Task: estimate the HSE result for Cu$_3$Ni$_2$ (P$\bar{3}$m1, trigonal) (remark: doubtful: it includes the strain energy of another functional's geometry).
Answer: formation energy from the elements 0.35 eV atom⁻¹